Calculated properties

Calculations on a C atom (bonded to 2 H, C and S) of intact adsorbed EtSH on Cu(100) (clean surface) (coverage 0.99 × 10¹⁴ cm⁻²) with RPBE ΔSCF on r2SCAN+rVV10 geometries (remark: not checked against measurements) yield a core-level C 1s binding-energy shift (relative to C bonded to 2 H, C and S in gaseous EtSH, after adding the adsorbate-free surface's work function) of -1.62 eV.
Calculations on a C atom (bonded to 3 F and C; C-F 1.33 to 1.37 Å, C-C 1.52 Å) of intact adsorbed hexafluoroacetylacetone (enol) on monoclinic HfO₂ with a fluorinated (001) face carrying bridging fluorine at an areal density of 7.6 nm⁻² (coverage 0.95 × 10¹⁴ cm⁻²) with HSE06 ΔSCF on r2SCAN+rVV10 geometries (remark: not checked against measurements; one of several forms of this termination; the surface is metastable, as it has a lower form; at best metastable, as a reacted form is lower) yield a C 1s CLS (reference: C in gas-phase Hhfac, bonded to 3 F and C, heavy-neighbour distances 1.32, 1.34, 1.35, 1.54 Å) of -1.13 eV.
Calculations on a C atom (in C8H13Pt; bonded to 3 C) of reacted Pt(MeCp)Me3 (split into C8H13Pt (on Ge and Si) and CH3 (on Si)) on bare Si0.5Ge0.5(100), with buckled dimers (p(2×2)) (coverage 0.82 per nm²) with r2SCAN ΔSCF on r2SCAN+rVV10 geometries (remark: not checked against measurements; one random arrangement of the alloy; other products may be lower; less sure, as electrons probably drifted into a level that the hole pulls down) yield a core-level C 1s binding-energy shift (relative to C bonded to 3 C and Pt in gaseous Pt(MeCp)Me3) of -0.91 eV and a final-state (screening) part of the C 1s shift (relative to C bonded to 3 C and Pt in gaseous Pt(MeCp)Me3) of -2.03 eV.
With PBEsol ΔSCF on r2SCAN+rVV10 geometries, we obtain for a C atom (in C4H12NSi; bonded to 3 H and Si, and to Ta of the surface) of reacted SiMe2(NMe2)2 (split into C4H12NSi (on Ta), C2H5N (on Ta) and H (on Ta)) on bare Ta(110) (coverage 0.81 per nm²) (remark: not checked against measurements; other products may be lower) a C 1s CLS (reference: C bonded to 3 H and Si in gaseous BDMADMS, adsorbate-free surface WF added) of -0.67 eV.
With HSE06 ΔSCF on r2SCAN+rVV10 geometries, we obtain for a C atom (in CH3; bonded to 3 H, and to Ti of the surface) of the adsorbed product of the step AlMe3 → AlMe2* + Me* on bare rutile TiO2(110) (coverage 0.87 per nm²) (remark: not checked against measurements; the product may have lower forms) a C 1s BE shift from the vapor-phase AlMe3 value for C with bonds to 3 H and Al of -0.98 eV.
Calculations on a C atom (in C2H6Ga; bonded to 3 H and Ga; one of 2 alike) of the adsorbed product of the step GaMe3 → GaMe2* + Me* on Al(111) (clean surface) (coverage 0.91 × 10¹⁴ cm⁻²) with RPBE ΔSCF on r2SCAN+rVV10 geometries (remark: not checked against measurements; the product may have lower forms) yield an EB(C 1s) + Φ(adsorbate-free surface) − EB(C 1s, C bonded to 3 H and Ga in gas-phase GaMe3) of -2.09 eV.
With PBEsol ΔSCF on r2SCAN+rVV10 geometries, we obtain for a C atom (in C5MoO5; bonded to O, and to 3 Pd of the surface) of reacted Mo(CO)6 (split into C5MoO5 (on Pd) and CO (on Pd)) on Pd(111) (clean surface) (coverage 0.95 × 10¹⁴ cm⁻²) (remark: not checked against measurements; other products may be lower) a C 1s core-level shift (work function of the adsorbate-free surface added) with respect to C bound to O and Mo in gaseous molybdenum hexacarbonyl of -2.26 eV.
With PBEsol ΔSCF on r2SCAN+rVV10 geometries, we obtain for a C atom (in C2H5; bonded to 2 H and C, and to Zn of the surface) of the adsorbed product of the step ZnEt2 → ZnEt* + Et* on bare (101̄0) facet of hexagonal wurtzite ZnO (coverage 0.75 × 10¹⁴ cm⁻²) (remark: not checked against measurements; the product may have lower forms) a core-level binding-energy shift of C 1s with respect to C bonded to 2 H, C and Zn in ZnEt2 vapor of -1.26 eV.
Calculations on a C atom (bonded to 3 H and C) of gaseous acetic acid (AcOH) (free molecule) with CCSD(T) with a fixed core hole on r2SCAN+rVV10 geometries yield a C 1s CLS relative to C coordinated to 4 H in an isolated CH₄ molecule of 0.72 eV.
With PBEsol ΔSCF on HSE06 geometries, we obtain for a C atom (bonded to 1 C at 1.47 Å and 3 Si at 1.70 to 1.97 Å; bonded to the added C; 5.5 Å into the 4H-SiC from the interface at the Si face (0001) of 4H-SiC) at interstitial C (charge -2; 6.6 Å into the 4H-SiC from the interface at the Si face (0001) of 4H-SiC) in a stack of 4H-SiC slab with SiO₂-covered polar surfaces (remark: atoms' shifts narrowly missed their lab check; one small model of the interface) a C 1s CLS vs. the same atom with the defect absent of -2.35 eV, an initial-state component of the C 1s CLS vs. the same atom in the defect-free cell of -2.16 eV and a screening part of the defect-induced C 1s core-level shift (same atom, with vs. without the defect) of -0.19 eV.
Calculations on a C atom (bonded to 3 H and C; 2.6 Å above the adsorbate-free surface's top heavy atom) of intact adsorbed AlEt2Cl on hydroxylated α-cristobalite SiO₂(101) (single silanols, 4.9 OH/nm²) (coverage 0.61 × 10¹⁴ cm⁻²) with HSE06 ΔSCF on r2SCAN+rVV10 geometries (remark: not checked against measurements) yield a core-level C 1s binding-energy shift (relative to C bonded to 3 H and C in gaseous AlEt2Cl, a mean over 2 such atoms) of -1.07 eV.
With r2SCAN ΔSCF on r2SCAN+rVV10 geometries, we obtain for a C atom (bonded to 3 H and N; one of 4 alike) of intact adsorbed Hf(NEtMe)4 on amorphous Al₂O₃ with 7.2 OH groups/nm² (coverage 0.45 × 10¹⁴ cm⁻²) (remark: not checked against measurements; one small patch, and a learned potential made the glass; the surface is metastable, as it has a lower form; at best metastable, as a reacted form is lower) a carbon 1s core-electron binding-energy shift relative to C bonded to 3 H and N in gaseous Hf(NEtMe)4, averaged over 4 such atoms of -0.21 eV, an initial-state effect on the C 1s CLBE shift, referenced to C bonded to 3 H and N in Hf(NEtMe)4 vapor, mean over 4 such atoms of 0.43 eV and a ΔEFS for C 1s relative to C bonded to 3 H and N in gaseous Hf(NEtMe)4, mean of 4 such atoms of -0.64 eV.
With r2SCAN ΔSCF, we obtain for a C-on-Si antisite next to a Ga substitutional on Si in 4H-SiC (4H polytype, charge -1, on the Si site with 4 C at 1.89 to 1.90 Å and the Si site with 4 C at 1.88 to 1.89 Å, atom: C with 3 Si at 1.83 to 1.84 Å and 1 Ga at 1.98 Å, 2.0 Å from the defect) (remark: such values missed their lab check) a ΔEB(C 1s) relative to the same site in the perfect lattice of -1.05 eV, a C 1s BE shift referenced to the mean over C sites in the pristine host of -1.03 eV, a C 1s initial-state CLS vs. the equivalent site in defect-free bulk of -1.01 eV and a core-hole screening component of the carbon 1s XPS chemical shift vs. the same crystallographic site in the defect-free crystal of -0.04 eV.
With PBEsol ΔSCF on r2SCAN+rVV10 geometries, we obtain for a C atom (bonded to H and 2 C; one of 2 alike) of intact adsorbed pyrrole on hydroxylated monoclinic ZrO₂(1̄11) surface (4.5 bridging OH/nm²) (coverage 0.75 × 10¹⁴ cm⁻²) (remark: not checked against measurements) a core-level C 1s binding-energy shift (relative to C bonded to H and 2 C in gaseous pyrrole) of -0.82 eV.
Calculations on a C atom (bonded to 2 H, N and C; one of 4 alike) of intact adsorbed SiH2(NEt2)2 on MgO(100) (clean surface) (coverage 0.57 × 10¹⁴ cm⁻²) with HSE06 ΔSCF on r2SCAN+rVV10 geometries (remark: not checked against measurements) yield a ΔEB(C 1s) relative to gas-phase bis(diethylamino)silane (C bonded to 2 H, N and C) of -1.25 eV.
With HSE06 ΔSCF on r2SCAN+rVV10 geometries, we obtain for a C atom (bonded to 3 H and C; one of 2 alike) of intact adsorbed acetylacetone (enol) on bare (100)-oriented silicon surface with asymmetric dimers in a primitive (2×2) pattern (coverage 0.85 × 10¹⁴ cm⁻²) (remark: not checked against measurements; at best metastable, as a reacted form is lower) a ΔBE(C 1s) relative to the C bonded to 3 H and C in gaseous acacH, average of 2 such atoms of -1.39 eV.
With r2SCAN ΔSCF on r2SCAN+rVV10 geometries, we obtain for a C atom (bonded to 3 H and C) of intact adsorbed HNEtMe on Ru(0001) (clean surface) (coverage 0.99 × 10¹⁴ cm⁻²) (remark: not checked against measurements) a core-level C 1s binding-energy shift (relative to C bonded to 3 H and C in gaseous HNEtMe, after adding the adsorbate-free surface's work function) of -0.85 eV, an initial-state part of the C 1s shift (relative to C bonded to 3 H and C in gaseous HNEtMe, after adding the adsorbate-free surface's work function) of 1.66 eV and a final-state (screening) part of the C 1s shift (relative to C bonded to 3 H and C in gaseous HNEtMe, after adding the adsorbate-free surface's work function) of -2.51 eV.
With r2SCAN ΔSCF on r2SCAN+rVV10 geometries, we obtain for a C atom (bonded to 3 H and C; one of 3 alike) of intact adsorbed AlEt3 on (111)-oriented TiN with one NH on every N site of the next growth layer (coverage 1.08 × 10¹⁴ cm⁻²) (remark: not checked against measurements; an idealized termination; the hole is probably overscreened in this small cell) a core-level C 1s binding-energy shift (relative to C bonded to 3 H and C in gaseous AlEt3, after adding the adsorbate-free surface's work function) of -2.87 eV and a final-state (screening) part of the C 1s shift (relative to C bonded to 3 H and C in gaseous AlEt3, after adding the adsorbate-free surface's work function) of -1.45 eV.
Calculations on a C atom (in C2H5Zn; bonded to 3 H and C) of reacted ZnEt2 (split into C2H5Zn (on N) and C2H5 (on Si)) on bare (101̄0) face of beta-Si₃N₄ (coverage 0.76 × 10¹⁴ cm⁻²) with HSE06 ΔSCF on r2SCAN+rVV10 geometries (remark: not checked against measurements; other products may be lower) yield a C 1s binding energy shift vs. C bonded to 3 H and C in gas-phase DEZ of -0.48 eV.
Calculations on a C atom (in C2H6Al; bonded to 3 H and Al; one of 2 alike) of the adsorbed product of the step AlMe3 → AlMe2* + Me* on bare (100)-oriented germanium surface with asymmetric dimers in a primitive (2×2) pattern (coverage 0.78 × 10¹⁴ cm⁻²) with HSE06 ΔSCF on r2SCAN+rVV10 geometries (remark: not checked against measurements; the product may have lower forms) yield a C 1s BE shift from the vapor-phase AlMe3 value for C with bonds to 3 H and Al of -1.74 eV.
With PBEsol ΔSCF on r2SCAN+rVV10 geometries, we obtain for a C atom (bonded to H, 2 C and Zr; one of 5 alike) of intact adsorbed ZrCp(NMe2)3 on Mo(110) (clean surface) (coverage 0.89 × 10¹⁴ cm⁻²) (remark: not checked against measurements; the hole is probably overscreened in this small cell; a charge-transfer final state, so the main line may lie higher) a core-level C 1s binding-energy shift (relative to C bonded to H, 2 C and Zr in gaseous ZrCp(NMe2)3, after adding the adsorbate-free surface's work function) of 0.03 eV.
Calculations on a C atom (in C2H6N; bonded to 3 H and N; one of 2 alike) of the adsorbed product of the step Ti(NMe2)4 → Ti(NMe2)3* + NMe2* on W(110)-(2×1)-O (θ = 1/2, 3-fold hollow sites) (coverage 0.88 × 10¹⁴ cm⁻²) with PBEsol ΔSCF on r2SCAN+rVV10 geometries (remark: not checked against measurements; the product may have lower forms) yield a core-level C 1s binding-energy shift (relative to C bonded to 3 H and N in gaseous Ti(NMe2)4, a mean over 8 such atoms, after adding the adsorbate-free surface's work function) of -0.42 eV.
With RPBE ΔSCF on r2SCAN+rVV10 geometries, we obtain for a C atom (in C9H15Pt; bonded to H, 2 C and Pt; one of 3 alike) of the adsorbed product of the step Pt(MeCp)Me3 → C9H15Pt* + H* (Pt(MeCp)Me3 dissociates at a C-H bond of the ring's methyl) on Ir(111)-(2×2) with 0.25 ML of O in fcc sites (coverage 0.98 × 10¹⁴ cm⁻²) (remark: not checked against measurements; the product may have lower forms) a core-level C 1s binding-energy shift (relative to C bonded to H, 2 C and Pt in gaseous Pt(MeCp)Me3, C-C 1.43 Å, C-Pt 2.33 Å, after adding the adsorbate-free surface's work function) of 0.10 eV.
Calculations on a C atom (in C9H17HfN2; bonded to 3 H and N; C-N 1.41 Å) of reacted HfCp(NMe2)3 (split into C9H17HfN2 (on O) and C2H6N (on Sn)) on bare rutile SnO2(110) (coverage 0.78 per nm²) with r2SCAN ΔSCF on r2SCAN+rVV10 geometries (remark: not checked against measurements; other products may be lower) yield a carbon 1s binding energy relative to that of C bonded to 3 H and one N in cyclopentadienyl tris(dimethylamino)hafnium vapour of 1.19 eV, a C 1s XPS binding energy shift due to initial-state effects, relative to C attached to 3 H and N in HfCp(NMe2)3 precursor vapor of 2.63 eV and a final-state (relaxation) contribution to the C 1s binding-energy shift vs C bound to 3 H and one N in gaseous CpHf(NMe2)3 of -1.44 eV.
With PBEsol ΔSCF on r2SCAN+rVV10 geometries, we obtain for a C atom (bonded to H, 2 C and Zr; one of 5 alike) of intact adsorbed ZrCp(NMe2)3 on clean C54 TiSi₂(001) surface (coverage 0.64 × 10¹⁴ cm⁻²) (remark: not checked against measurements; the thin slab distorts; the surface is metastable, as it has a lower form; at best metastable, as a reacted form is lower; a charge-transfer final state, so the main line may lie higher) a core-level C 1s binding-energy shift (relative to C bonded to H, 2 C and Zr in gaseous ZrCp(NMe2)3, after adding the adsorbate-free surface's work function) of -0.78 eV.
Calculations on a C substitutional on N next to a C substitutional on N in Si₂N₂O (Cmc2₁) (charge +2, atom: C with 1 C at 1.42 Å and 2 Si at 1.75 to 1.86 Å, part of the defect) with HSE06 ΔSCF on r2SCAN geometries (remark: such values missed their lab check) yield a C 1s core-level binding energy shift relative to substitutional C on the N site in charge state -1 of 5.80 eV.
Calculations on a C atom (bonded to 3 H and Pt; C-Pt 2.07 Å) of adsorbed Pt(MeCp)Me3 (with a ligand detached from its metal) on AlN(101̄0) (clean surface) (coverage 1.08 × 10¹⁴ cm⁻²) with r2SCAN ΔSCF on r2SCAN+rVV10 geometries (remark: not checked against measurements; partly dissociated, with a bond stretched by over 18%) yield a core-level C 1s binding-energy shift (relative to C bonded to 3 H and Pt in gaseous Pt(MeCp)Me3) of 0.71 eV, an initial-state part of the C 1s shift (relative to C bonded to 3 H and Pt in gaseous Pt(MeCp)Me3) of 2.16 eV and a final-state (screening) part of the C 1s shift (relative to C bonded to 3 H and Pt in gaseous Pt(MeCp)Me3) of -1.45 eV.
Calculations on a C atom (bonded to H and 2 C, and to Co of the surface; C-C 1.43 to 1.44 Å, C-surface Co 2.02 Å; one of 2 alike) of intact adsorbed PhSH on Co(0001) (clean surface) (coverage 1.19 × 10¹⁴ cm⁻²) with r2SCAN ΔSCF on r2SCAN+rVV10 geometries (remark: not checked against measurements; at best metastable, as a reacted form is lower) yield a core-level C 1s binding-energy shift (relative to C bonded to H and 2 C in gaseous PhSH, C-C 1.39 Å, the higher in binding energy of 2 such, after adding the adsorbate-free surface's work function) of -1.01 eV, an initial-state part of the C 1s shift (relative to C bonded to H and 2 C in gaseous PhSH, C-C 1.39 Å, the higher in binding energy of 2 such, after adding the adsorbate-free surface's work function) of 1.88 eV and a final-state (screening) part of the C 1s shift (relative to C bonded to H and 2 C in gaseous PhSH, C-C 1.39 Å, the higher in binding energy of 2 such, after adding the adsorbate-free surface's work function) of -2.89 eV.
Calculations on a C atom (bonded to 3 H and Ga; one of 2 alike) of gaseous chlorodimethylgallium (GaMe2Cl) (free molecule) with all-electron r2SCAN ΔSCF on r2SCAN+rVV10 geometries (remark: its lab check passed, but lacked some of these elements) yield a C 1s CLS relative to C coordinated to 4 H in an isolated CH₄ molecule of -0.62 eV.
Calculations on a C atom (bonded to H and 2 C, and to C of the surface) of intact adsorbed acetylacetone (enol) on hydrogen-free diamond(100) (2×1) symmetric-dimer surface (coverage 0.99 × 10¹⁴ cm⁻²) with PBEsol ΔSCF on r2SCAN+rVV10 geometries (remark: not checked against measurements; at best metastable, as a reacted form is lower) yield a ΔBE(C 1s) vs. C bonded to H and 2 C in Hacac(g) of 0.11 eV.
Calculations on a C atom (in CHO2; bonded to H and 2 O) of reacted HCOOH (split into CHO2 (on Ga) and H (on N)) on GaN(101̄0) (clean surface) (coverage 1.01 × 10¹⁴ cm⁻²) with HSE06 ΔSCF on r2SCAN+rVV10 geometries (remark: not checked against measurements; other products may be lower; less sure, as electrons probably drifted into a level that the hole pulls down) yield a C 1s core-level shift relative to C bonded to H and 2 O in gas-phase HCOOH of -1.98 eV.